Relaxed structures from a DFT study of these cases:
- a Si dangling bond (backed by two Si and one O) with added H near the interface of Al-doped HfO2/SiO2 on Si(001)
- a Si dangling bond (backed by two Si and one O) near the interface of Al-doped HfO2/SiO2 on Si(001)

They can include metastable forms and reference structures, such as a clean host or a free molecule. Learned potentials proposed many of the starting structures, and made any amorphous part.

A periodic cell (Al4H5Hf30O130Si122, net moment 1 μB), relaxed in r2SCAN:
291
Lattice="10.8885 0 0 0 10.8885 0 1.0586 -0.7859 38.2747" pbc="T T T"
O 2.97 2.802 0.137
Si 9.39 9.196 0.278
Si 1.953 1.554 0.391
Si 9.951 4.245 0.449
Si 6.452 0.769 0.547
Si 1.215 6.502 0.506
Si 7.25 6.918 0.544
Si 4.097 3.855 0.647
Si 4.811 9.931 0.623
Si 0.222 2.605 1.658
Si 0.097 8.129 1.723
Si 8.302 10.772 1.689
Si 5.641 2.586 1.832
Si 2.869 5.439 1.827
Si 8.412 5.361 1.831
Si 5.686 8.124 1.819
Si 2.993 10.844 1.77
Si 9.709 1.268 3.012
Si 1.556 9.457 3.036
Si 1.535 3.981 3.127
Si 7.022 3.984 3.126
Si 4.275 6.783 3.144
Si 4.269 1.292 3.235
Si 9.718 6.763 3.192
Si 7.05 9.427 3.211
Si 0.188 -0.08 4.397
Si 5.65 -0.085 4.546
Si 8.398 2.631 4.456
Si 2.908 2.672 4.524
Si 0.2 5.361 4.494
Si 5.646 5.375 4.468
Si 2.898 8.137 4.488
Si 8.373 8.082 4.578
Si 1.501 1.302 5.791
Si 7.042 1.29 5.847
Si 1.576 6.72 5.838
Si 9.767 9.464 5.848
Si 4.298 4.022 5.853
Si 9.708 4.019 5.854
Si 6.974 6.727 5.888
Si 4.249 9.476 5.895
Si 8.397 -0.074 7.199
Si 5.679 2.657 7.195
Si 11.076 2.651 7.199
Si 2.948 5.379 7.205
Si 8.352 5.366 7.236
Si 0.208 8.065 7.197
Si 5.613 8.101 7.246
Si 2.803 0.038 7.354
H 1.852 1.036 8.194
Si 1.605 3.99 8.548
Si 4.375 1.306 8.613
Si 9.751 1.26 8.573
Si 7.016 3.987 8.597
Si 4.292 6.703 8.602
Si 9.746 6.721 8.591
Si 1.538 9.368 8.61
Si 7.042 9.453 8.562
Si 11.077 -0.129 9.946
Si 2.964 2.648 9.945
Si 8.377 2.6 9.928
Si 11.154 5.357 9.921
Si 2.929 8.053 9.95
Si 8.38 8.101 9.944
Si 5.719 -0.079 9.955
Si 5.659 5.348 9.956
Si 9.774 3.965 11.213
Si 1.581 1.24 11.251
Si 4.302 4.004 11.34
Si 1.586 6.724 11.35
Si 7.002 6.751 11.288
Si 4.302 9.442 11.252
Si 7.053 1.273 11.371
Si 9.699 9.464 11.363
Si 8.446 5.368 12.516
Si 2.967 -0.085 12.607
Si 11.076 2.57 12.591
Si 5.676 2.646 12.704
Si 2.98 5.384 12.712
Si 5.599 8.099 12.664
Si 11.088 8.104 12.689
Si 8.357 -0.092 12.805
Si 1.565 3.948 13.887
Si 7.083 4.095 13.922
Si 4.307 1.248 14.031
Si 9.718 6.704 13.984
Si 1.613 9.459 13.998
Si 9.76 1.287 14.133
Si 6.916 9.425 14.115
Si 4.319 6.726 14.15
Si 10.914 5.086 15.199
Si 6.261 5.866 15.228
Si 7.91 7.601 15.179
Si 0.611 0.207 15.345
Si 2.753 2.483 15.255
Si 8.61 3.004 15.301
Si 3.055 8.27 15.433
Si 5.268 10.515 15.466
O 1.663 1.373 15.796
O 9.779 4.054 15.764
O 4.159 9.384 15.901
H 3.363 3.154 16.43
O 0.86 5.577 16.502
H 8.261 7.918 16.583
O 7.831 2.63 16.69
O 6.191 5.371 16.793
O 2.319 7.717 16.797
O 11.173 10.375 16.78
O 5.684 0.3 16.886
Si 1.225 6.759 17.524
O 9.756 1.382 17.853
O 10.745 7.542 17.881
Si 8.346 2.108 18.13
Si 10.544 0.02 18.161
O 4.088 5.09 18.242
Si 5.629 5.564 18.28
Si 6.01 0.134 18.466
O 7.263 1.113 18.746
O 9.55 9.755 18.692
O 5.712 7.086 18.793
O 6.48 9.51 18.752
O 1.785 6.096 18.892
O 8.271 7.556 18.98
Si 9.759 8.174 18.988
O 8.584 3.257 19.241
O 6.408 4.644 19.34
O 0.721 0.326 19.358
Si 3.006 5.18 19.43
Si 6.795 8.094 19.437
O 4.82 0.566 19.473
O 2.539 3.656 19.809
Si 7.614 4.087 20.23
O 10.428 8.015 20.448
O 8.557 5.287 20.82
O 3.653 5.857 20.754
Si 11.187 0.679 20.883
O 9.559 0.931 20.918
O 6.728 8.142 21.05
O 6.876 0.143 21.313
O 0.983 2.071 21.342
Si 2.291 3.035 21.28
Hf 4.913 0.685 21.45
O 6.939 3.23 21.448
Si 8.343 0.436 21.836
O 3.528 2.191 21.913
O 0.656 10.336 21.875
O 2.015 4.318 22.25
O 1.904 7.85 22.201
O 3.891 10.129 22.194
Si 9.093 5.686 22.281
Hf 10.862 8.515 22.264
Hf 3 6.291 22.546
Al 7.589 8.492 22.478
O 8.853 9.842 22.502
O 10.645 5.502 22.633
O 8.915 7.297 22.67
O 8.176 1.35 23.189
O 8.155 4.794 23.291
O 5.455 1.434 23.384
Hf 6.843 2.949 23.427
O 4.209 7.548 23.507
Al 0.843 4.442 23.64
Hf 2.9 9.297 23.634
O 6.937 8.95 24.057
O 5.09 3.772 24.342
O 1.959 5.714 24.332
O 0.786 8.743 24.253
Hf 3.784 2.054 24.441
O 1.95 3.053 24.53
O 2.62 0.299 24.578
O 10.363 3.768 24.636
Hf 8.467 -0.286 24.662
O 10.27 0.53 24.651
Hf 8.747 5.085 25.267
O 6.922 6.161 25.283
Hf 5.575 7.892 25.252
Hf 11.185 2.041 25.411
O 7.517 3.405 25.384
O 3.969 9.242 25.415
O 10.199 6.32 25.773
O 7.535 0.84 25.859
O 4.336 6.316 25.934
Hf 10.978 8.199 26.05
O 9.227 9.298 26.017
Hf 5.686 4.703 26.142
Hf 2.507 5.331 26.209
O 4.304 1.428 26.306
Hf 2.968 -0.2 26.666
O 1.544 1.435 26.85
O 3.86 3.971 26.867
O 1.496 6.863 27.042
O 6.332 8.509 27.033
O 1.416 9.364 27.125
Hf 8.049 2.233 27.185
O 10.053 2.245 27.157
O 0.972 4.315 27.166
O 8.663 4.653 27.345
O 6.244 3.225 27.577
O 6.12 5.848 27.896
O 9.923 7.673 27.868
Hf 10.385 5.675 28.008
Hf 8.635 9.261 28.024
O 3.832 9.069 28.207
O 7.917 0.361 28.328
Hf 4.383 2.419 28.28
O 3.124 0.748 28.537
Hf 0.93 2.619 28.478
Hf 5.592 7.668 28.724
Hf 2.028 8.02 28.688
O 3.577 6.596 28.99
O 10.164 9.98 29.05
O 2.726 3.335 29.169
Hf 7.075 4.7 29.201
O 7.95 2.821 29.422
O 7.593 8.255 29.367
O 5.413 0.939 29.473
O 10.79 4.093 29.474
O 11.629 6.602 29.611
O 5.188 3.888 29.812
O 8.888 5.766 29.774
Hf 3.882 -0.538 29.898
Hf 7.384 1.072 30.08
O 1.865 9.508 30.122
Hf 3.563 5.007 30.206
O 11.683 1.518 30.265
O 6.423 6.311 30.451
O 5.027 8.68 30.471
Hf 10.92 -0.407 30.733
Al 8.055 7.094 30.753
Hf 10.901 5.359 31.044
O 8.895 0.2 31.133
O 1.939 4.849 31.451
O 3.799 -0.044 31.787
O 6.539 0.32 31.829
O 4.011 6.15 31.79
Al 1.192 2.214 31.882
O 9.444 6.629 32.043
O 7.458 8.261 32.01
O 10.077 9.179 32.223
O 10.847 3.474 32.349
Hf 5.403 7.632 32.259
O 0.909 7.077 32.525
O 11.441 0.676 32.616
O 2.724 2.486 32.636
Si 5.124 0.024 32.669
Hf 7.957 10.037 32.745
Si 10.358 7.716 32.897
O 7.25 3.462 33.128
Hf 2.53 6.03 33.24
O 6.248 6.069 33.209
O 5.632 9.489 33.248
O 3.494 8.009 33.349
O 5.089 1.402 33.49
O 4.655 3.944 33.516
O 9.135 1.431 33.592
Si 3.911 2.503 33.71
Si 6.16 4.571 33.738
Si 10.667 0.954 34.023
Si 10.926 3.734 34.018
Si 8.268 2.738 34.195
O 1.035 4.938 34.204
O 10.084 7.994 34.491
O 11.386 2.271 34.639
O 9.391 3.87 34.552
O 7.59 -0.453 34.671
O 3.454 -0.427 34.659
Si 3.186 8.869 34.705
O 10.649 -0.336 34.973
O 3.462 5.868 34.99
O 1.605 8.637 34.982
O 3.481 2.131 35.244
O 6.58 4.593 35.286
O 7.463 2.07 35.416
Si 10.994 9.017 35.426
Si 7.054 0.541 35.834
Si 3.856 0.652 35.839
O 4.025 8.231 35.926
O 5.446 0.48 36.145
Si 3.89 6.653 36.315
Si 6.351 4.959 36.818
O 5.292 6.166 36.947
O 10.832 8.909 37.02
O 2.888 0.256 37.094
O 7.831 0.242 37.223
H 10.349 2.911 37.51
O 7.738 5.42 37.471
O 2.783 6.526 37.471
H 5.602 8.825 37.481
O 5.819 3.637 37.554
O 1.241 4.568 38.232
O 9.368 7.232 38.247

A periodic cell (Al4H5Hf30O130Si122, net moment 1 μB), relaxed in r2SCAN:
291
Lattice="10.8885 0 0 0 10.8885 0 1.0586 -0.7859 38.2747" pbc="T T T"
O 2.98 2.796 0.133
Si 9.397 9.198 0.278
Si 1.956 1.555 0.391
Si 9.96 4.246 0.45
Si 1.223 6.508 0.513
Si 7.254 6.92 0.539
Si 6.458 0.768 0.55
Si 4.104 3.852 0.645
Si 4.813 9.933 0.625
Si 0.229 2.61 1.664
Si 0.105 8.139 1.728
Si 8.315 10.775 1.689
Si 5.646 2.585 1.835
Si 2.876 5.432 1.824
Si 8.414 5.359 1.823
Si 5.69 8.123 1.813
Si 2.991 10.845 1.769
Si 9.722 1.268 3.023
Si 1.549 3.978 3.136
Si 7.028 3.985 3.126
Si 4.279 6.778 3.135
Si 1.555 9.471 3.054
Si 4.269 1.292 3.232
Si 9.722 6.76 3.18
Si 7.061 9.425 3.201
Si 0.197 -0.06 4.435
Si 5.655 -0.092 4.524
Si 8.4 2.631 4.46
Si 2.909 2.66 4.537
Si 0.212 5.374 4.487
Si 5.65 5.375 4.464
Si 2.905 8.129 4.475
Si 8.382 8.074 4.566
Si 7.009 1.303 5.838
Si 4.293 4.032 5.846
Si 9.719 4.032 5.841
Si 1.57 6.743 5.843
Si 9.748 9.47 5.847
Si 1.535 1.296 5.858
Si 6.987 6.718 5.881
Si 4.263 9.459 5.879
Si 2.899 -0.065 7.239
Si 8.341 -0.081 7.173
Si 0.209 2.704 7.196
Si 5.648 2.66 7.198
Si 2.947 5.394 7.196
Si 8.361 5.363 7.232
Si 0.207 8.1 7.21
Si 5.624 8.084 7.231
H 10.886 0.204 7.743
Si 9.813 1.196 8.489
Si 4.301 1.294 8.577
Si 1.6 4.031 8.56
Si 7.022 3.974 8.583
Si 4.298 6.703 8.597
Si 9.742 6.736 8.585
Si 1.563 9.422 8.602
Si 7.011 9.46 8.563
Si 5.675 -0.066 9.939
Si 8.38 2.588 9.917
Si 2.936 2.655 9.935
Si 5.665 5.34 9.946
Si 11.14 5.38 9.927
Si 2.933 8.061 9.935
Si 8.367 8.11 9.937
Si 11.098 -0.14 9.999
Si 9.771 3.96 11.202
Si 1.575 1.262 11.275
Si 7.043 1.265 11.349
Si 4.305 3.995 11.323
Si 1.59 6.736 11.341
Si 6.998 6.75 11.282
Si 4.296 9.44 11.25
Si 9.69 9.449 11.374
Si 8.438 5.361 12.507
Si 2.966 -0.089 12.608
Si 11.064 2.582 12.604
Si 5.676 2.642 12.694
Si 2.979 5.381 12.695
Si 5.596 8.1 12.66
Si 11.092 8.097 12.694
Si 8.347 -0.092 12.797
Si 1.566 3.956 13.887
Si 7.076 4.093 13.917
Si 4.308 1.245 14.027
Si 9.714 6.695 13.978
Si 1.608 9.461 14
Si 9.747 1.286 14.132
Si 4.315 6.723 14.138
Si 6.915 9.421 14.112
Si 2.753 2.483 15.249
Si 10.911 5.085 15.201
Si 6.255 5.865 15.222
Si 7.909 7.597 15.174
Si 0.604 0.209 15.343
Si 8.602 3.003 15.3
Si 3.052 8.266 15.427
Si 5.267 10.511 15.464
O 1.657 1.378 15.786
O 9.778 4.048 15.758
O 4.161 9.376 15.896
H 3.365 3.149 16.426
O 0.849 5.576 16.508
H 8.264 7.907 16.578
O 7.824 2.637 16.691
O 6.184 5.374 16.788
O 2.317 7.712 16.791
O 11.172 10.38 16.781
O 5.68 0.297 16.884
Si 1.222 6.761 17.525
O 9.75 1.384 17.847
O 10.746 7.551 17.88
Si 8.341 2.11 18.129
Si 10.541 0.024 18.16
O 4.085 5.091 18.241
Si 5.627 5.564 18.277
Si 6.007 0.132 18.465
O 7.258 1.114 18.743
O 9.547 9.759 18.691
O 5.713 7.085 18.791
O 6.479 9.509 18.751
O 1.784 6.101 18.892
O 8.272 7.557 18.978
Si 9.759 8.179 18.988
O 8.583 3.256 19.243
O 6.409 4.642 19.333
O 0.717 0.333 19.356
Si 3.005 5.183 19.43
Si 6.795 8.094 19.436
O 4.817 0.563 19.471
O 2.534 3.66 19.807
Si 7.612 4.088 20.229
O 10.427 8.019 20.448
O 8.553 5.289 20.819
O 3.652 5.859 20.754
Si 11.183 0.683 20.883
O 9.556 0.933 20.917
O 6.729 8.142 21.049
O 6.873 0.145 21.311
O 0.978 2.076 21.343
Si 2.289 3.037 21.278
Hf 4.91 0.685 21.449
O 6.935 3.233 21.448
Si 8.34 0.437 21.835
O 3.526 2.191 21.906
O 0.654 10.34 21.873
O 2.017 4.319 22.249
O 1.902 7.851 22.2
O 3.889 10.128 22.194
Si 9.093 5.685 22.28
Hf 10.862 8.519 22.264
Hf 2.999 6.292 22.546
Al 7.59 8.491 22.478
O 8.851 9.843 22.5
O 10.644 5.497 22.631
O 8.916 7.297 22.669
O 8.172 1.35 23.189
O 8.154 4.794 23.29
O 5.451 1.435 23.383
Hf 6.841 2.95 23.427
O 4.207 7.548 23.507
Al 0.843 4.44 23.639
Hf 2.9 9.298 23.636
O 6.937 8.95 24.056
O 5.089 3.773 24.342
O 1.958 5.714 24.332
O 0.786 8.744 24.252
Hf 3.784 2.053 24.445
O 1.949 3.052 24.528
O 2.621 0.299 24.579
O 10.268 0.53 24.65
O 10.362 3.768 24.637
Hf 8.466 -0.286 24.662
Hf 8.747 5.084 25.267
O 6.922 6.161 25.282
Hf 5.575 7.892 25.252
Hf 11.184 2.04 25.411
O 7.516 3.404 25.383
O 3.969 9.242 25.415
O 10.198 6.321 25.772
O 7.535 0.839 25.859
O 4.336 6.316 25.933
Hf 10.978 8.199 26.05
O 9.227 9.298 26.017
Hf 5.686 4.703 26.142
Hf 2.507 5.331 26.208
O 4.305 1.427 26.307
Hf 2.968 -0.2 26.669
O 1.545 1.436 26.849
O 3.859 3.971 26.866
O 1.496 6.864 27.041
O 6.331 8.509 27.033
O 1.416 9.365 27.125
Hf 8.049 2.233 27.186
O 10.053 2.244 27.156
O 0.972 4.316 27.166
O 8.663 4.652 27.345
O 6.244 3.225 27.577
O 6.12 5.848 27.895
O 9.924 7.673 27.867
Hf 10.385 5.674 28.009
Hf 8.637 9.262 28.025
O 3.832 9.07 28.207
O 7.917 0.362 28.328
Hf 4.384 2.419 28.281
O 3.123 0.749 28.538
Hf 0.931 2.619 28.478
Hf 5.593 7.668 28.725
Hf 2.029 8.02 28.688
O 3.578 6.597 28.989
O 10.166 9.981 29.049
O 2.727 3.336 29.169
Hf 7.075 4.7 29.201
O 7.951 2.822 29.422
O 7.594 8.255 29.367
O 5.413 0.94 29.473
O 10.791 4.093 29.474
O 11.63 6.601 29.61
O 5.188 3.888 29.811
O 8.889 5.766 29.773
Hf 3.883 -0.538 29.899
Hf 7.385 1.072 30.081
O 1.866 9.508 30.122
Hf 3.563 5.009 30.206
O 11.684 1.518 30.265
O 6.424 6.311 30.45
O 5.028 8.68 30.471
Hf 10.92 -0.407 30.733
Al 8.056 7.094 30.753
Hf 10.903 5.359 31.044
O 8.896 0.199 31.133
O 1.941 4.849 31.451
O 3.8 -0.045 31.788
O 6.54 0.32 31.829
O 4.012 6.151 31.79
Al 1.193 2.214 31.881
O 9.446 6.629 32.042
O 7.46 8.261 32.01
O 10.078 9.179 32.222
O 10.848 3.475 32.348
Hf 5.404 7.632 32.259
O 0.911 7.077 32.524
O 11.442 0.676 32.615
O 2.725 2.486 32.635
Si 5.125 0.025 32.67
Hf 7.957 10.037 32.746
Si 10.36 7.716 32.897
O 7.251 3.46 33.126
Hf 2.532 6.03 33.242
O 6.25 6.068 33.206
O 5.634 9.489 33.248
O 3.498 8.008 33.349
O 5.09 1.403 33.489
O 4.656 3.944 33.514
O 9.136 1.43 33.591
Si 3.911 2.504 33.71
Si 6.161 4.57 33.736
Si 10.669 0.953 34.022
Si 10.927 3.734 34.018
Si 8.269 2.737 34.194
O 1.036 4.938 34.203
O 10.087 7.993 34.491
O 11.387 2.271 34.637
O 9.391 3.869 34.551
O 7.592 -0.454 34.672
O 3.456 -0.426 34.659
Si 3.189 8.869 34.705
O 10.652 -0.337 34.971
O 3.463 5.869 34.992
O 1.608 8.635 34.979
O 3.482 2.131 35.244
O 6.581 4.591 35.283
O 7.465 2.069 35.416
Si 10.998 9.017 35.426
Si 7.056 0.54 35.835
Si 3.857 0.652 35.84
O 4.03 8.231 35.926
O 5.447 0.48 36.144
Si 3.895 6.653 36.317
Si 6.357 4.959 36.816
O 5.297 6.165 36.946
O 10.839 8.909 37.019
O 2.887 0.257 37.093
O 7.832 0.242 37.225
H 10.371 2.908 37.506
O 7.747 5.425 37.462
O 2.79 6.529 37.475
H 5.605 8.833 37.481
O 5.83 3.637 37.555
O 1.245 4.577 38.239
O 9.374 7.235 38.246

A periodic cell (Al4H5Hf30O130Si122, net moment 1 μB), relaxed in r2SCAN:
291
Lattice="10.8885 0 0 0 10.8885 0 1.0586 -0.7859 38.2747" pbc="T T T"
O 2.983 2.791 0.142
Si 9.406 9.196 0.282
Si 1.96 1.548 0.395
Si 9.963 4.249 0.463
Si 1.229 6.503 0.519
Si 7.264 6.923 0.549
Si 6.467 0.768 0.559
Si 4.108 3.848 0.648
Si 4.827 9.93 0.638
Si 0.233 2.605 1.668
Si 0.108 8.131 1.738
Si 8.326 10.773 1.696
Si 5.65 2.585 1.843
Si 2.884 5.429 1.828
Si 8.423 5.37 1.839
Si 5.707 8.124 1.83
Si 3.001 10.842 1.775
Si 9.723 1.27 3.032
Si 1.551 3.976 3.136
Si 7.032 3.99 3.128
Si 4.288 6.775 3.138
Si 1.568 9.459 3.053
Si 4.269 1.293 3.242
Si 9.733 6.764 3.209
Si 7.073 9.436 3.22
Si 0.224 -0.057 4.428
Si 5.662 -0.082 4.533
Si 8.401 2.637 4.46
Si 2.907 2.667 4.545
Si 0.216 5.355 4.499
Si 5.652 5.371 4.469
Si 2.917 8.122 4.476
Si 8.378 8.069 4.597
Si 7.004 1.33 5.842
Si 1.603 6.709 5.829
Si 1.548 1.284 5.866
Si 4.296 4.031 5.853
Si 9.733 4.001 5.856
Si 6.987 6.704 5.9
Si 4.278 9.452 5.874
Si 9.75 9.491 5.852
Si 2.921 -0.072 7.229
Si 8.354 -0.034 7.183
Si 11.085 2.647 7.226
Si 5.643 2.668 7.2
Si 8.369 5.341 7.236
Si 2.952 5.378 7.202
Si 0.22 8.067 7.22
Si 5.627 8.084 7.238
H 9.757 9.204 7.581
Si 4.301 1.298 8.578
Si 9.723 1.273 8.571
Si 1.598 4.011 8.555
Si 6.998 3.991 8.591
Si 4.28 6.716 8.598
Si 9.742 6.712 8.595
Si 1.561 9.437 8.577
Si 7.022 9.472 8.552
Si 5.677 -0.062 9.933
Si 11.065 -0.107 9.926
Si 8.354 2.611 9.927
Si 2.935 2.654 9.937
Si 5.648 5.359 9.948
Si 11.145 5.362 9.928
Si 2.913 8.081 9.93
Si 8.37 8.114 9.925
Si 9.759 3.969 11.212
Si 4.29 9.449 11.244
Si 1.557 1.253 11.25
Si 4.298 4.001 11.323
Si 1.58 6.742 11.336
Si 6.994 6.763 11.278
Si 9.699 9.464 11.341
Si 7.029 1.275 11.355
Si 8.433 5.378 12.509
Si 2.954 -0.077 12.596
Si 11.058 2.579 12.594
Si 5.665 2.649 12.699
Si 2.973 5.389 12.689
Si 5.589 8.106 12.654
Si 11.081 8.112 12.681
Si 8.349 -0.089 12.78
Si 1.555 3.962 13.875
Si 7.07 4.105 13.915
Si 4.292 1.255 14.025
Si 9.706 6.714 13.976
Si 1.602 9.47 13.991
Si 9.739 1.29 14.126
Si 4.309 6.729 14.134
Si 6.909 9.433 14.1
Si 2.738 2.494 15.245
Si 10.904 5.096 15.19
Si 6.25 5.876 15.221
Si 7.899 7.612 15.171
Si 0.596 0.216 15.337
Si 8.596 3.011 15.294
Si 3.046 8.274 15.418
Si 5.26 10.521 15.456
O 9.772 4.058 15.749
O 1.641 1.39 15.783
O 4.157 9.382 15.886
H 3.348 3.163 16.421
O 0.846 5.583 16.497
H 8.25 7.932 16.574
O 7.822 2.645 16.687
O 6.184 5.384 16.787
O 2.312 7.72 16.783
O 11.167 10.384 16.776
O 5.675 0.299 16.879
Si 1.219 6.765 17.516
O 9.745 1.387 17.844
O 10.743 7.554 17.877
Si 8.338 2.115 18.125
Si 10.539 0.029 18.156
O 4.086 5.096 18.24
Si 5.626 5.57 18.277
Si 6.004 0.136 18.46
O 7.254 1.121 18.737
O 6.479 9.514 18.748
O 9.549 9.763 18.692
O 5.711 7.09 18.795
O 1.782 6.104 18.883
O 8.271 7.562 18.977
Si 9.759 8.182 18.986
O 8.581 3.26 19.241
O 6.409 4.648 19.333
O 0.716 0.341 19.352
Si 3.002 5.189 19.425
Si 6.795 8.1 19.436
O 4.815 0.565 19.469
O 2.531 3.665 19.805
Si 7.612 4.092 20.228
O 10.428 8.02 20.446
O 8.554 5.293 20.819
O 3.647 5.866 20.75
Si 11.184 0.689 20.879
O 9.556 0.939 20.917
O 6.731 8.149 21.049
O 6.875 0.151 21.31
O 0.98 2.08 21.343
Si 2.291 3.041 21.277
Hf 4.911 0.69 21.447
O 6.936 3.237 21.448
Si 8.341 0.441 21.836
O 3.529 2.195 21.902
O 0.654 10.344 21.868
O 1.904 7.857 22.2
O 3.891 10.133 22.195
O 2.02 4.321 22.251
Si 9.094 5.688 22.28
Hf 10.863 8.524 22.261
Hf 2.999 6.297 22.545
Al 7.592 8.495 22.478
O 8.853 9.848 22.501
O 10.646 5.5 22.629
O 8.918 7.301 22.669
O 8.175 1.353 23.19
O 8.157 4.797 23.291
O 5.453 1.44 23.383
Hf 6.844 2.954 23.427
O 4.209 7.552 23.507
Al 0.845 4.445 23.639
Hf 2.902 9.302 23.636
O 6.94 8.952 24.058
O 5.093 3.775 24.344
O 1.958 5.721 24.331
O 0.787 8.749 24.252
Hf 3.789 2.057 24.448
O 1.956 3.061 24.537
O 2.623 0.303 24.581
O 10.366 3.771 24.637
Hf 8.472 -0.283 24.664
O 10.272 0.536 24.652
Hf 8.75 5.086 25.268
O 6.926 6.163 25.284
Hf 5.577 7.893 25.253
Hf 11.189 2.045 25.415
O 7.52 3.406 25.384
O 3.972 9.245 25.416
O 10.202 6.322 25.776
O 7.54 0.841 25.861
O 4.338 6.316 25.933
Hf 10.984 8.199 26.049
O 9.234 9.3 26.019
Hf 5.69 4.706 26.144
Hf 2.51 5.328 26.205
O 4.31 1.429 26.309
Hf 2.972 -0.198 26.67
O 1.549 1.437 26.853
O 3.864 3.972 26.869
O 1.504 6.863 27.041
O 6.332 8.51 27.033
O 1.421 9.365 27.125
Hf 8.053 2.235 27.187
O 10.057 2.246 27.159
O 0.976 4.316 27.168
O 8.667 4.654 27.347
O 6.248 3.227 27.58
O 6.124 5.85 27.898
O 9.933 7.676 27.87
Hf 10.389 5.676 28.011
Hf 8.646 9.265 28.028
O 3.837 9.072 28.209
O 7.923 0.363 28.331
Hf 4.389 2.421 28.284
O 3.129 0.751 28.54
Hf 0.936 2.62 28.482
Hf 5.598 7.671 28.727
Hf 2.033 8.021 28.689
O 3.584 6.601 28.994
O 10.173 9.983 29.053
O 2.732 3.338 29.172
Hf 7.08 4.703 29.203
O 7.955 2.824 29.425
O 7.601 8.257 29.367
O 5.419 0.941 29.476
O 10.796 4.094 29.477
O 11.637 6.601 29.613
O 5.193 3.891 29.814
O 8.895 5.769 29.774
Hf 3.887 -0.537 29.901
Hf 7.391 1.074 30.083
O 1.871 9.509 30.125
Hf 3.568 5.011 30.209
O 11.692 1.52 30.27
O 6.431 6.314 30.453
O 5.035 8.683 30.474
Hf 10.927 -0.405 30.738
Al 8.063 7.097 30.754
Hf 10.91 5.36 31.047
O 8.902 0.201 31.137
O 1.947 4.85 31.455
O 3.807 -0.043 31.791
O 6.546 0.323 31.833
O 4.019 6.15 31.794
Al 1.201 2.215 31.887
O 9.454 6.632 32.045
O 7.467 8.263 32.012
O 10.085 9.181 32.228
Hf 5.412 7.632 32.261
O 10.855 3.475 32.353
O 0.92 7.079 32.529
O 11.45 0.677 32.621
O 2.732 2.489 32.642
Si 5.132 0.026 32.673
Hf 7.963 10.039 32.75
Si 10.368 7.718 32.901
O 7.257 3.461 33.135
Hf 2.539 6.031 33.246
O 6.256 6.069 33.212
O 5.643 9.49 33.249
O 3.508 8.008 33.355
O 5.097 1.403 33.495
O 4.663 3.946 33.526
O 9.143 1.43 33.598
Si 3.919 2.505 33.717
Si 6.169 4.572 33.745
Si 10.677 0.954 34.028
Si 10.934 3.735 34.022
Si 8.276 2.737 34.202
O 1.042 4.94 34.208
O 10.097 7.995 34.496
O 11.394 2.272 34.643
O 9.399 3.87 34.557
O 7.6 -0.453 34.679
O 3.467 -0.428 34.663
Si 3.199 8.868 34.711
O 10.662 -0.335 34.978
O 3.465 5.871 35
O 1.618 8.636 34.984
O 3.489 2.13 35.251
O 6.592 4.597 35.291
O 7.473 2.069 35.424
Si 11.008 9.017 35.431
Si 7.064 0.54 35.843
Si 3.866 0.65 35.845
O 4.038 8.231 35.934
O 5.456 0.479 36.152
Si 3.898 6.653 36.325
Si 6.361 4.957 36.825
O 5.299 6.161 36.956
O 10.852 8.909 37.026
O 2.895 0.253 37.097
O 7.839 0.242 37.234
H 10.357 2.917 37.524
O 7.746 5.42 37.481
O 2.792 6.532 37.484
H 5.624 8.823 37.494
O 5.831 3.631 37.555
O 1.252 4.572 38.244
O 9.38 7.237 38.245
